Simulation summary

Compound  Symmetry  Case  Theory  Calculated band gap [eV]
In2GaAsSb2  P3m1  +1.5% biaxial strain in the (0001) plane  SG4  0.00